Computed values

KBaAsS4 (P2_1/m) by r2SCAN+rVV10 => field gradient Vzz (K) 0.91 ×10²¹ V/m², field gradient's asymmetry (K) 0.90, quadrupole coupling size (K) 1.32 MHz, highest NQR line (K) 0.745 MHz, field gradient Vzz (Ba) -7.16 ×10²¹ V/m², field gradient's asymmetry (Ba) 0.09
TaS2I2 (P-1) by r2SCAN+rVV10 => field gradient Vzz (Ta) 18.7 ×10²¹ V/m², field gradient's asymmetry (Ta) 0.21, quadrupole coupling size (Ta) 1433 MHz, highest NQR line (Ta) 306 MHz
Sr2Pd3Zn5 (Ibam) by DFT (r2SCAN) => field gradient Vzz (Sr) 1.37 ×10²¹ V/m², field gradient's asymmetry (Sr) 0.43, quadrupole coupling size (Sr) 10.1 MHz, highest NQR line (Sr) 1.66 MHz
CdCl2·2H2O (C2/m) by r2SCAN+rVV10 => field gradient Vzz (Cd) -2.62 ×10²¹ V/m², field gradient's asymmetry (Cd) 0.50, field gradient Vzz (O) -16.2 ×10²¹ V/m², field gradient's asymmetry (O) 0.60, quadrupole coupling size (O) 10.0 MHz, highest NQR line (O) 2.83 MHz